Ir (fcc) sigma-9 (221)[1-10] symmetric tilt boundary containing O (most stable interstitial site, one solute atom per 0.89 nm²) was studied in r2SCAN (remark: this method missed its lab check), where its segregation energy from substitutional solution in bulk iridium (negative when the solute is bound) equals -0.74 eV.